Simulation summary

Calculations on B2 CoFe (Pm-3m, No. 221) with PBEsol yield a magnetic moment of 2.25 μB/atom. Measurements on it find a saturation moment per atom of 2.5 μB (0 K).

With SevenNet-0 (machine-learned potential), we obtain for RuMo5Al2 (P-4m2) (remark: without LO-TO splitting) a highest-frequency Γ mode without LO–TO splitting of 296 1/cm.

Calculations on SrRuSn3 (I4mm) with PET-OMat-S (machine-learned potential) yield a lowest ω_opt(Γ) (< 0 if imaginary) of 58.42 1/cm.

Calculations on Ti2S4Br3Cl (P1) with HSE06+D3(BJ) yield a K0 of 29 GPa.

Calculations on Ba6GeO8 (Fm-3m, No. 225) with HSE06 yield an atomic volume of 20.0 A^3/atom.

With HSE06, we obtain for LuAlNb2O8 (Cm, No. 8) (remark: without LO-TO splitting) a highest-frequency Γ mode without LO–TO splitting of 933 1/cm.

Calculations on LiHSe (Ama2) with PBE0 yield a calculated minimum vertical band gap of 4.469 eV.

Calculations on 312 MAX phase Ti3C2Ge with r2SCAN+SOC yield an atomic volume of 12.3 A^3/atom.

Calculations on SiSn (P-6m2) (+2% biaxial strain in the (0001) plane, other dimensions held) with HSE06 yield a calculated minimum vertical band gap of 0.459 eV.

With PBEsol, we obtain for HfSSe (Pnma, No. 62) a heat of formation of -1.38 eV per atom.

With SOGGA, we obtain for LiCuHgPbTe4 (I-4, No. 82) a density of states within about 0.4 eV of the Fermi energy of 0.292 states/eV per atom and a mixing energy relative to Cu2HgPbTe4 and Li2HgPbTe4 in the I-42m structure of -3.227 meV/atom.

With LDA, we obtain for BeAlB (F-43m, No. 216) a density of states within about 0.2 eV of the Fermi energy of 0.029 states/eV per atom.

Calculations on AuLiCu2 (P4/mmm, No. 123) with vdW-DF-cx yield an atomic volume of 13.0 A^3/atom.

Calculations on AlNb2Mo2W (Cm, No. 8) with PET-MAD-S 1.6 (machine-learned potential) yield an atomic volume of 16.3 A^3/atom.

Calculations on Sr3MgCo2O6 (C2) with rev-vdW-DF2 (remark: not the ground state; doubtful: it includes the strain energy of another functional's geometry) yield a heat of formation of -2.17 eV per atom.

Calculations on Cd5ZnSSe5 (R3, No. 146) (+1% (0001) biaxial strain) with PBEsol yield an atomic volume of 26.8 A^3/atom.

With PBEsol+DMFT, we obtain for VIr2Zn (P4/mmm, No. 123) (-1% (001) biaxial strain) a calculated band gap of 0.00 eV.

With OFR2, we obtain for ordered Mg0.5Zn0.5Te (Pmn21, No. 31) an atomic volume of 30.3 A^3/atom.

With HSE06, we obtain for B4 MgSe a lattice parameter a of 4.229 Å, a c of 6.813 Å, a crystal density of 3.251 g/cc, an average nearest-neighbor distance of 2.577 Å, a minimum first-shell coordination distance d_min of Mg of 2.577 Å and a distance from Mg to its farthest first-shell neighbor of 2.583 Å. Experimentally, it has a = 4.145, c = 6.723 Å (hexagonal). Experimentally, MgSe (rock salt, Fm-3m) has a density of 4.2 g/cm³.

Calculations on NaAlAsH (P63mc) with PBEsol+D3(BJ)-ATM yield a Hill-averaged shear modulus GH of 28.66 GPa, a Young's modulus (Voigt–Reuss–Hill average) of 69.74 GPa, a single-crystal elastic constant C11 of 105.6 GPa, a single-crystal elastic constant C12 of 33.76 GPa and a single-crystal elastic constant C13 of 19.85 GPa.

Calculations on PbZn2Te3 (Imm2, No. 44) with GAM yield a lowest ω_opt(Γ) (< 0 if imaginary) of 29.21 1/cm, an average high-frequency dielectric constant of 9.194 and a polarization-averaged long-wavelength refractive index of 3.032.

Calculations on ordered K0.5Na0.5CN (C2/c, No. 15) with vdW-DF3-opt1 yield an atomic volume of 18.1 A^3/atom.

With PBEsol, we obtain for BaIrZnIn (R3m, No. 160) a heat of formation of -0.24 eV per atom.

With HSE06, we obtain for NiCuZnAl (P4mm, No. 99) (remark: doubtful: it includes the strain energy of another functional's geometry) a heat of formation of -0.35 eV per atom.

With rVV10, we obtain for Pd3TeS4Se (R3) a single-crystal elastic constant C33 of 59.88 GPa, a single-crystal elastic constant C44 of 19.78 GPa, an ω_max(Γ) of the simulation cell of 270.6 1/cm and a Poisson's ratio from the Hill-averaged bulk and shear moduli of 0.311.

With PBEsol, we obtain for HfPtZn (Cmcm, No. 63) a lowest ω_opt(Γ) (< 0 if imaginary) of 69.46 1/cm, an electron-phonon coupling parameter of 0.582 and an electron mean free path (EMFP) at 300 K of 5.617 nm.

Calculations on Nb3Te4 (P63/m, No. 176) with PBEsol yield a lowest ω_opt(Γ) (< 0 if imaginary) of 56.21 1/cm.

Calculations on ordered Rb0.5Na0.5MgAs (P4mm, No. 99) (constrained to the KNaMg2As2 lattice) with SCAN yield a calculated minimum vertical band gap of 1.518 eV.

With LDA, we obtain for Y2PtCu (Amm2, No. 38) an atomic volume of 20.5 A^3/atom.

Calculations on HfPd2Ni (I4/mmm, No. 139) with PBEsol yield an atomic volume of 14.7 A^3/atom.

With WC, we obtain for ScPdCdZn (F-43m, No. 216) an atomic volume of 16.9 A^3/atom.

Calculations on ordered Mg0.5Hg0.5S (R3m, No. 160) with PET-OMAD-S+D3(BJ) (machine-learned potential) yield a lowest ω_opt(Γ) (< 0 if imaginary) of 38.13 1/cm, a mean phonon thermal conductivity κph at a temperature of 300 K of 2.033 W/mK, a basal-plane (⊥ c) lattice thermal conductivity at T = 300 K of 2.637 W/mK, a c-axis component of the lattice thermal conductivity tensor at 300 K of 0.825 W/mK and a Tr(κL)/3 at 300 K with zero isotopic mass variance of 2.053 W/mK.